We ran r2SCAN+rVV10 on AlMe3 adsorbed on amorphous SiO2 with 4.1 Si-CH3 per nm² (undissociated, 0.69 molecules/nm²) (remark: not checked against measurements; one small patch, and a learned potential made the glass; counts from the monomer, though the vapour can be largely dimers; at best metastable, as a reacted form is lower in r2SCAN+rVV10) and found that its adsorption energy (negative if bound) is -0.81 eV.